When ScAlO3 perovskite [Pnma] (gap: G0W0) is calculated with the Bethe-Salpeter equation (on r²SCAN's bands), the binding energy of the lowest singlet exciton by the Bethe-Salpeter equation is 0.925 eV, the height of the first bright exciton above the lowest singlet is 105 meV, the separation of the lowest singlet from the first that isn't dark is 105 meV and the height of the lowest singlet exciton above the lowest triplet is 100.6 meV.